First-principles data

DFT-LDA gives a neutral vacant palladium site (site 2 of 3) in Mg4NbPd5 (P4/mmm) (40-atom host supercell) an electronic density of states near the Fermi level (within about 0.4 eV) of 0.446 states/eV per atom. r²SCAN predicts that substitutional nickel on the indium site in Ti3InS6 (R-3) (1 of 4 replaced) has an electronic density of states near the Fermi level (within about 0.4 eV) of 0.540 states/eV per atom.